- amorphous Si3N4 with 4.3 NH2 and 4.3 NH per nm² versus amorphous SiO2 with 4.1 OH per nm², initial uptake of MoCl5 after the inhibitor trimethoxy(propyl)silane (100 Pa; a full layer wherever it stays), precursor at 10 Pa: transition-state theory on rev-vdW-DF2//r2SCAN+rVV10 (no better than guessing on published processes) (remark: this method missed its lab check on sticking probabilities; first steps on ideal surfaces, not a film's selectivity; one patch of a glass that a learned potential made; the limits are for a further step that takes 1 s or no time; the slab has a lower form; this approach missed its lab check on selectivity; uptake on Si3N4 may be too high; uptake on SiO2 may be too low) lower-bound log₁₀ uptake-rate ratio, Si3N4/SiO2, at 550 °C 1.5, upper bound of the log10 uptake-rate ratio of Si3N4 to SiO2 at 550 °C 2.5